Calculated properties

formula; case; theory; remark; result
La-Mo co-doped m-HfO₂ (P21/c), 6.25 cat% La and 3.12 cat% Mo; stress-free, one quasi-random Hf29La2MoO64 cell; r²SCAN; -; "mean static permittivity (at fixed strain) 19.8; lowest principal static permittivity (at fixed strain) 15.8; middle principal static permittivity (at fixed strain) 20.5; highest principal static permittivity (at fixed strain) 23.2"
Hf₀.₅Zr₀.₅O₂ (Pca2₁) doped with Ce at 6.25% of the cation sublattice; (111) film at 0% biaxial strain, one quasi-random Hf15Zr15Ce2O64 cell; LDA; not checked against measurements; "mean static permittivity (at fixed strain) 24.1; static permittivity normal to the film (at fixed strain) 24.2; mean optical permittivity 5.50; static permittivity along the long axis a (at fixed strain) 21.1; static permittivity along b (at fixed strain) 26.2; static permittivity along the polar axis c (at fixed strain) 24.9"
tetragonal (P42/nmc) Hf0.5Zr0.5O2; clamped to the polar phase's (101) plane at +3% biaxial strain, in its own lowest orientation, one quasi-random Hf16Zr16O64 cell; LDA; "the same calculation in r2SCAN+rVV10 missed its lab check; the tetragonal cell is distorted, and is tetragonal only on average"; "mean static permittivity (at fixed strain) 28.8; static permittivity normal to the film (at fixed strain, with its fourfold axis at about 45° to the film's normal) 24.6; lowest principal static permittivity (at fixed strain) 20.3; middle principal static permittivity (at fixed strain) 31.0; highest principal static permittivity (at fixed strain) 35.0"
Hf₀.₅Zr₀.₅O₂ (polar orthorhombic Pca2₁) doped with Al on 6.25% of the cation sublattice and charge-balanced by vacancies on 1.56% of O sites; (001) film at +1% biaxial strain, one quasi-random Hf15Zr15Al2O63 cell; LDA; not checked against measurements; "mean static permittivity (at fixed strain) 26.4; static permittivity normal to the film (at fixed strain) 30.8; mean optical permittivity 5.21; static permittivity along the long axis a (at fixed strain) 21.2; static permittivity along b (at fixed strain) 27.1; static permittivity along the polar axis c (at fixed strain) 30.8"